Simulation summary

With DFT (PBEsol), we obtain for a neutral missing lanthanum atom (next to 1 Cu, 3 La and 12 Pd) in La₃Pd₈Cu in Cm (36-atom simulation cell) a DOS within ~0.4 eV of EF of 0.520 states/eV per atom. With hybrid DFT (HSE06), we obtain for a neutral Ti-on-Mo antisite in Ti3MoAl2 in P-3m1 (54-atom cell) a DOS within ~0.4 eV of EF of 0.395 states/eV per atom. Calculations on a tungsten-for-molybdenum substitution in MoRh₄ in C2/m (1 in every 6 substituted) with DFT (PBEsol) yield a DOS within ~0.4 eV of EF of 1.112 states/eV per atom. Calculations on Sc₅Se₄ in I4/m with DFT (PBEsol) yield a DOS within ~0.4 eV of EF of 0.801 states/eV per atom. Calculations on a ruthenium-for-tantalum substitution (site 1 of 3) in Ta₃Nb₂C₂N₃ in P3m1 (1 in every 12 substituted) with DFT (r2SCAN) yield a DOS within ~0.4 eV of EF of 0.324 states/eV per atom. With DFT (r2SCAN), we obtain for Nb substituting for Ti in Ti2VMo2 in R-3m (1 in 14) a DOS within ~0.4 eV of EF of 1.139 states/eV per atom. Calculations on P substituting for Si (site 8 of 8) in Si4CGe3 in Pmm2 (12.5% P) with GFN1-xTB (tight binding) yield a DOS within ~0.4 eV of EF of 0.146 states/eV per atom. With hybrid DFT (HSE06), we obtain for Ba₂Ag₃In₆ in P31m a DOS within ~0.4 eV of EF of 0.421 states/eV per atom. With mBEEF, we obtain for a neutral missing magnesium atom in Cu3Au-type MgPt₃ (32-atom simulation cell) a DOS within ~0.4 eV of EF of 0.756 states/eV per atom. With rev-vdW-DF2, we obtain for ordered W₀.₅Mo₀.₅VSe₄ in Cm a DOS within ~0.4 eV of EF of 0.447 states/eV per atom and a formation energy referenced to the Cm phases of WV₃Se₈ and WMo₃Se₈ of 0.478 meV/atom. Calculations on V₄MnIr₅ in P4/mmm with PBEsol+SOC yield a DOS within ~0.4 eV of EF of 1.073 states/eV per atom and a magnitude of the largest atomic orbital magnetic moment of 0.029 μ_B. Calculations on a barium-for-calcium substitution in Ca₂Cu₃O₅ in Cmmm (1 in every 8 substituted) with HSEsol yield a DOS within ~0.4 eV of EF of 0.199 states/eV per atom. With r²SCAN+D4, we obtain for a zinc-for-beryllium substitution (11-fold site) in Be₄B in P4/nmm (doped with 6.25% zinc) a DOS within ~0.4 eV of EF of 0.093 states/eV per atom. With DFT (r2SCAN), we obtain for a neutral Ga vacancy in NbZn2Ga in P4/mmm (32-atom cell) a DOS within ~0.4 eV of EF of 0.269 states/eV per atom. Calculations on a phosphorus-for-nitrogen substitution in W₃Ni₂N in P4₁32 (1 in every 4 substituted) with r²SCAN+rVV10 yield a DOS within ~0.4 eV of EF of 0.578 states/eV per atom. Calculations on a neutral Sc-on-Zn antisite in ScZn2Ga in P4/mmm (32-atom cell) with DFT (LDA) yield a DOS within ~0.4 eV of EF of 0.575 states/eV per atom. Calculations on a copper-for-palladium substitution in Fe₃PtPdNi₃ in P4mm (1 in every 4 substituted) with HISS (remark: doubtful: the run may have ended in a false, metastable or unconverged electronic or spin state) yield a DOS within ~0.4 eV of EF of 0.256 states/eV per atom, a spin polarisation in the vicinity of the Fermi level of -42.57 %, a total spin moment per cell of 51.86 μ_B and a maximum site-projected spin moment of 3.429 μ_B. With PBEsol+SOC, we obtain for a tin-for-indium substitution in TaCo₂In in Fm3̄m (doped with 25% tin) a DOS within ~0.4 eV of EF of 0.609 states/eV per atom, a total spin moment per cell of 8.59 μ_B, a maximum site-projected spin moment of 1.067 μ_B and a magnitude of the largest atomic orbital magnetic moment of 0.070 μ_B. With LAK, we obtain for Bi substituting for Ta in Cs2TaClBr5 in I4mm (1 in 4) a DOS within ~0.4 eV of EF of 0.609 states/eV per atom. With MVS, we obtain for an indium-for-zinc substitution in YRu₂Zn₂C in P4/mmm (doped with 25% indium) a DOS within ~0.4 eV of EF of 0.417 states/eV per atom. Calculations on a phosphorus-for-carbon substitution (site 2 of 3) in Sn₂Ge₇C₃ in Cm (1 in every 9 substituted) with DFT (PBEsol) (remark: doubtful: it relaxed to a cell whose proportions differ from the given one's by over 8%) yield a DOS within ~0.4 eV of EF of 0.111 states/eV per atom. Calculations on a tin-for-magnesium substitution (next to 3 Ga, 2 Mg and 3 Zn) in Mg₁₀Zn₃Ga₃ in P6̄2m (1 in every 20 substituted) with r²SCAN+rVV10 (remark: doubtful) yield a DOS within ~0.4 eV of EF of 0.314 states/eV per atom. Calculations on a manganese-for-tantalum substitution in TaMoN in P4/nmm (1 in every 8 substituted) with DFT (PBEsol) yield a DOS within ~0.4 eV of EF of 0.344 states/eV per atom, a spin polarisation in the vicinity of the Fermi level of 14.66 %, a total spin moment per cell of 3.604 μ_B and a maximum site-projected spin moment of 3.406 μ_B. Calculations on Hf₅TiN₆ in R32 with DFT (PBEsol) yield a DOS within ~0.4 eV of EF of 0.275 states/eV per atom.